Computed values

Formula; Symmetry; Method; Result
Sc2InBN4; Pm, no. 6; GGA-PBEsol; computed minimum direct energy gap 1.285 eV
Cd3Hg3SeTe5; Pmm2, no. 25; GGA-PBEsol; bulk modulus K 43 GPa